Calculated properties

| compound | space group | method | effective valence band density of states (300 K) [cm^-3] | separation of the two highest valence bands in the VBM spin channel [eV] | absolute energy difference between the majority- and minority-spin VBMs [eV] |
|---|---|---|---|---|---|
| V$_2$RuBaO$_8$ | C2/m | DFT-r2SCAN | 1.9e+20 | 1.92 | 0.59 |